Calculated properties

Calculations on the (10-10) delta-Al3Ni2 surface (10.5 Å thick film) with PBE yield a γ_surf of 2.16 J m-2.
Calculations on the (010) Ta2O5 surface [Cmmm] (6.5 Å thick film) with PBEsol yield a theoretical band-gap energy of 1.92 eV. In the lab, bulk Ta2O5 (phase not stated) shows a band gap of 3.9 eV.
With BLYP+D3, we obtain for Ga-site Ge (next to 1 Ga and 3 Se) in ordered GaSe0.5S0.5 [P-6m2] (substitution level 1/16) (remark: doubtful: the moment doesn't fit the electron count, so bands are partly filled on this k-mesh) a theoretical largest gap near EF of 0.316 eV and a theoretical gap between the highest occupied and lowest unoccupied levels of 0.000 eV.
With HSE06, we obtain for In-site Cd in Zn3InGaO6 [R3m] (substitution level 1/4) (remark: doubtful) a total magnetization of the cell of 1 μ_B.
Calculations on the (11-20) La2FeAlO6 surface [R-3] (5.5 Å thick film) with PBE (remark: not the ground state) yield a conduction band minimum below the vacuum level of 3.95 eV.
Calculations on a sheet of YCl with LDA yield a workfunction of 4.86 eV.
Calculations on the (001) surface of CoCrSi2 [P21] (4.5 Å film) with PBEsol yield a γ_surf of 2.50 J m-2.
With PBE+D3, we obtain for the (11-20) surface of InAlO3 [R3c] (7.7 Å film) (remark: doubtful: it includes the strain energy of another functional's geometry) a γ_surf of 1.58 J m-2.